Simulation summary

HfO2 (amorphous, 6.7 surface F per nm²), Hf atom (bonded to 4 N, and to F of the surface) of intact adsorbed Hf(NMe2)4, areal coverage of 0.84 per square nanometer by HSE06 ΔSCF on r²SCAN+rVV10 geometries (remark: not checked against measurements; one small patch, and a learned potential made the glass; the surface is metastable, as it has a lower form; less sure for a transition metal in a compound) => change in hafnium 4f7/2 binding energy from Hf bound to 4 N in tetrakis(dimethylamino)hafnium gas 1.51 eV